Simulation summary

1. fluorinated α-Al₂O₃(0001) with 15.3 F/nm², reaction Al(HCOO)* + F* + HCOOH(g) → Al(HCOO)2* + HF(g) at a top Al atom (originally bonded to 3 O and 3 F), 1.37 nm² surface cell: r2SCAN+rVV10 (remark: not checked against measurements) reaction energy of the ligand's uptake 0.69 eV
2. amorphous AlOF, reaction Al(PMe3)* + PMe3(g) → Al(PMe3)2* at a top Al atom (originally bonded to 4 F and 2 O), for a reconstructed variant of the surface, lateral cell area 1.39 nm²: rev-vdW-DF2//r2SCAN+rVV10 (remark: not checked against measurements; a state may be metastable; one site of one small amorphous model) reaction energy of the ligand's uptake 0.09 eV
3. alpha-cristobalite SiO₂ (101) surface bearing 4.9 F per square nanometre, reaction Si* + F* + Hacac(g) → Si(acac)* + HF(g) at a top Si atom (originally bonded to 3 O and 1 F), 1.63 nm² surface cell: ωB97M-V//r2SCAN+rVV10 (remark: not checked against measurements) reaction energy of the ligand's uptake 0.33 eV
4. (100)-oriented HfF₄ surface, reaction Hf* + F* + HBr(g) → HfBr* + HF(g) at a top Hf atom (originally bonded to 6 F), 1.52 nm² surface cell: HSE06-D3(BJ)//r2SCAN+rVV10 (remark: not checked against measurements) reaction energy of the ligand's uptake 0.12 eV
5. amorphous HfO2 with 6.7 F per nm², reaction Hf(HCOO)2* + F* + HCOOH(g) → Hf(HCOO)3* + HF(g) at a top Hf atom (originally bonded to 5 F and 1 O), 1.19 nm² cell: HSE06-D3(BJ)//r2SCAN+rVV10 (remark: not checked against measurements; a state may be metastable; one patch of a glass that a learned potential made; the surface is metastable, as it has a lower form) reaction energy of the ligand's uptake 0.06 eV
6. β-ZrF4(100), reaction Zr(NMe2)* + F* + Ga(NMe2)3(g) → Zr(NMe2)2* + GaF(NMe2)2(g) at a top Zr atom (originally bonded to 6 F), 1.54 nm² cell: ωB97M-V//r2SCAN+rVV10 (remark: not checked against measurements; a state may be metastable) reaction energy of the ligand's uptake 0.36 eV
7. amorphous ZrF₄, reaction Zr* + F* + Al(CH3)3(g) → Zr(CH3)* + AlF(CH3)2(g) at a top Zr atom (originally bonded to 6 F), 1.39 nm² surface cell: RPBE//r2SCAN+rVV10 (remark: not checked against measurements; one site of one small amorphous model) reaction energy of the ligand's uptake 0.29 eV
8. fluorinated m-ZrO₂(1̄11) with 18.0 F/nm², reaction Zr* + F* + Hhfac(g) → Zr(hfac)* + HF(g) at a top Zr atom (originally bonded to already come out onto the surface, 6.4 Å from its site, and has 6 F), for a reconstructed variant of the surface, lateral cell area 1.33 nm²: r2SCAN+rVV10 (remark: not checked against measurements; the surface has many rebuilt forms, and lower ones may exist; the surface is metastable, as it has a lower form) reaction energy of the ligand's uptake -0.58 eV
9. ScF3(100) at its fivefold site, reaction Sc(py)* + pyridine(g) → Sc(py)2* (py = pyridine) at a top Sc atom (originally bonded to 5 F), 1.62 nm² cell: rev-vdW-DF2//r2SCAN+rVV10 (remark: not checked against measurements; a state may be metastable) reaction energy of the ligand's uptake -0.23 eV
10. Ru(0001) slab with an adatom, reaction Ru(HCOO)2* + HCOOH(g) → Ru(HCOO)3* + 0.5 H2(g) at the added Ru atom (originally bonded to 3 Ru), 1.57 nm² surface cell: r2SCAN+rVV10 (remark: not checked against measurements; a state may be metastable; its electronic state is in doubt) reaction energy of the ligand's uptake -0.73 eV
11. NiCl₂(101̄4) surface with one added formula unit of NiCl₂, reaction Ni* + NH3(g) → Ni(NH3)* at the added Ni atom (originally bonded to 4 Cl), 1.44 nm² surface cell: rev-vdW-DF2//r2SCAN+rVV10 (remark: not checked against measurements) reaction energy of the ligand's uptake -1.59 eV
12. fluorinated m-HfO₂(1̄11) with 18.3 F/nm², reaction Hf(OCH3)* + F* + Si(CH3)3(OCH3)(g) → Hf(OCH3)2* + SiF(CH3)3(g) at a top Hf atom (originally bonded to already come out onto the surface, 6.3 Å from its site, and has 6 F), for a reconstructed variant of the surface, lateral cell area 1.31 nm²: ωB97M-V//r2SCAN+rVV10 (remark: not checked against measurements; includes a rearrangement of the surface; the surface has many rebuilt forms, and lower ones may exist; the surface is metastable, as it has a lower form) reaction energy of the ligand's uptake -0.38 eV